Task: estimate the r²SCAN result for triclinic magnesium pyrovanadate (uniaxial strain ε = -0.5% along [010]) (remark: doubtful).
Answer: harmonic average of the effective mass of holes over crystal directions 2.539 m_e

Task: estimate the LDA result for ordered Mg₀.₂₅Cd₀.₅Hg₀.₂₅Te (space group #156).
Answer: harmonic average of the effective mass of holes over crystal directions 0.130 m_e

Task: estimate the r²SCAN result for CaPbY₄O₈ (space group #216).
Answer: harmonic average of the effective mass of holes over crystal directions 2.020 m_e, GH 39.19 GPa, E_Hill 105.9 GPa, c11 162.6 GPa and c12 97.09 GPa

Q: What does r2SCAN+rVV10 give for GeBi2Sb2S7 (space group P3m1) (remark: doubtful)?
A: The harmonic average of the effective mass of holes over crystal directions is 0.739 m_e.

Q: What does AM05 give for BaSrZr2O6 (space group Imm2) (-2% uniaxial strain along [100]) (remark: doubtful)?
A: The harmonic average of the effective mass of holes over crystal directions is 2.344 m_e.

Q: What does PBEsol give for SnZrO₃ (space group #99) (uniaxial strain ε = -1% along [110])?
A: The harmonic average of the effective mass of holes over crystal directions is 0.487 m_e.

Task: estimate the MS0 result for Mg₃OSe₂ (space group #71).
Answer: harmonic average of the effective mass of holes over crystal directions 0.555 m_e and optical transition energy (median) 7.065 eV

Q: What does WC give for Ca₃PbSe₄ (space group #74)?
A: The harmonic average of the effective mass of holes over crystal directions is 0.197 m_e.

Q: What does PBEsol give for Cs₂SnCl₂At₂ (space group #139) (P = 1 GPa)?
A: The harmonic average of the effective mass of holes over crystal directions is 0.212 m_e.

Task: estimate the PBEsol result for Rb2MgCdF6 (space group Fm-3m) (-2% biaxial strain in the (001) plane) (remark: doubtful: two programs disagree under PBEsol).
Answer: harmonic average of the effective mass of holes over crystal directions 5.469 m_e

Task: estimate the PBEsol result for RbBe₄As₃ (space group #123).
Answer: harmonic average of the effective mass of holes over crystal directions 0.247 m_e, GH 33.54 GPa, E_Hill 81.75 GPa, c11 137.1 GPa and c12 6.74 GPa

Q: What does LDA give for MgPbZnSe₃ (space group #186) (P = 6 GPa)?
A: The harmonic average of the effective mass of holes over crystal directions is 0.485 m_e.

Task: estimate the r²SCAN result for Na2HgSiS3Se (space group Cm) (remark: doubtful).
Answer: harmonic average of the effective mass of holes over crystal directions 1.160 m_e

Task: estimate the PBEsol result for CaZn2O3 (space group Immm) (on the lattice of SrZn2O3).
Answer: harmonic average of the effective mass of holes over crystal directions 1.116 m_e, GH 36.90 GPa, E_Hill 98.77 GPa, isotropic Poisson ratio (VRH) 0.338 and polycrystalline longitudinal sound velocity 5.511 km s⁻¹

Q: What does r²SCAN give for Ag₃GeF₇ (space group #160) (remark: doubtful)?
A: The harmonic average of the effective mass of holes over crystal directions is 3.552 m_e.

Task: estimate the PBEsol+SOC result for NiO (space group R-3m) (+0.75% uniaxial strain along [1-100]) (remark: doubtful).
Answer: harmonic average of the effective mass of holes over crystal directions 0.889 m_e
When unstrained NiO (rocksalt, Fm-3m) is measured, the hole mass is 6 m_e.

Task: estimate the rVV10 result for C₃H₄I₂O₂ (space group #14) (P = 1 GPa).
Answer: harmonic average of the effective mass of holes over crystal directions 1.665 m_e

Task: estimate the HSE06+D3 result for Al2Te2S3 (space group C2/m) (on the lattice of Ga2Te2S3) (remark: doubtful).
Answer: harmonic average of the effective mass of holes over crystal directions 0.245 m_e

Q: What does r2SCAN+D3(BJ)+SOC give for C₅H₃Cl₂HgI₂N (space group #15)?
A: The harmonic average of the effective mass of holes over crystal directions is 1.265 m_e.

Q: What does TASK give for Sr3Bi2Te6 (space group R-3m)?
A: The harmonic average of the effective mass of holes over crystal directions is 0.547 m_e.

Q: What does PBEsol give for ordered LiMg₀.₅Cd₀.₅Sb (space group #115) (constrained to the Li₂MgCdBi₂ lattice)?
A: The harmonic average of the effective mass of holes over crystal directions is 0.137 m_e, the GH is 22.96 GPa, the E_Hill is 54.67 GPa, the c11 is 62.46 GPa and the c12 is 9.85 GPa.

Task: estimate the MS0 result for Cs₃Rb₂AuSbAs (space group #160).
Answer: harmonic average of the effective mass of holes over crystal directions 1.094 m_e

Task: estimate the r²SCAN result for Li₂HPSe₄ (space group #1).
Answer: harmonic average of the effective mass of holes over crystal directions 1.272 m_e

Task: estimate the LDA result for HfSn₄Se₁₀ (space group #164) (biaxially strained by +1% in the (0001) plane, cell otherwise fixed).
Answer: harmonic average of the effective mass of holes over crystal directions 0.701 m_e

Q: What does r²SCAN give for Si2CN4 (space group Aea2) (-1.5% biaxial strain in the (010) plane) (remark: doubtful)?
A: The harmonic average of the effective mass of holes over crystal directions is 2.357 m_e.

Q: What does r²SCAN give for Zn₂CdS₃ (space group #36)?
A: The harmonic average of the effective mass of holes over crystal directions is 0.462 m_e.

Task: estimate the LDA result for C₆H₄BCl₃N₂Te (space group #12) (remark: doubtful).
Answer: harmonic average of the effective mass of holes over crystal directions 1.647 m_e

Q: What does r²SCAN give for Sc5Ga3N8 (space group C222)?
A: The harmonic average of the effective mass of holes over crystal directions is 0.469 m_e and the energy relative to the P2/m ordering is 10.13 meV/atom.

Q: What does revTPSS give for Rb2CaSe2O8 (space group R-3m) (on the lattice of Rb2PbSe2O8) (remark: doubtful)?
A: The harmonic average of the effective mass of holes over crystal directions is 5.655 m_e.

Task: estimate the r2SCAN+D3(BJ) result for ordered AlI₀.₅Br₀.₅ (space group #12) (constrained to the Ga₂IBr lattice).
Answer: harmonic average of the effective mass of holes over crystal directions 0.318 m_e

Q: What does r2SCAN+D3(BJ) give for C₁₀H₂₂MgN₄O₁₆P₄ (space group #2)?
A: The harmonic average of the effective mass of holes over crystal directions is 4.186 m_e.

Task: estimate the PBEsol result for Mg₂Sc₂O₅ (space group #194).
Answer: harmonic average of the effective mass of holes over crystal directions 1.526 m_e, GH 55.49 GPa, E_Hill 147.8 GPa, c11 243.4 GPa and c12 151.3 GPa